DFT results

| crystal | system | method | remark | local s spin magnetization inside the PAW sphere [electrons] | p-electron spin moment of the atom within its PAW sphere [electrons] | d-projected spin population within the atomic PAW sphere [electrons] |
|---|---|---|---|---|---|---|
| a-InGaZnO4 at a low density of 5.24 g/cm³ | Zn atom (neighbours O at 1.93, 2.06, 2.18 and 2.30 Å; H at 1.78 Å; nearest metal Zn at 2.82 Å; 1.78 Å from the defect) at an O vacancy holding one H (charge 0; as H on metal; the missing O was bonded to 1 Ga and 2 Zn; nearest metals Ga at 1.8 Å, Zn at 1.9 Å, Zn at 2.1 Å, Zn at 2.8 Å and Zn at 3.8 Å) | r2SCAN | a learned potential made the glass; it may ionize in a larger cell; this form is never the stable one in HSE06 | 0.012 | 0.010 | 0.006 |